Calculated properties

Sr(SH)I [P21/m] was studied in HSE06, where its calculated band gap equals 4.5 eV. Li2CaSiSe4 [I-42m] was studied in HSE06, where its calculated band gap equals 2.7 eV. Sr2PtO3 [Immm] was studied in HSE06, where its calculated band gap equals 2.1 eV. Within r2SCANh, LaBi3Ni4O12 [P1] is found to have a calculated band gap of 0.7 eV.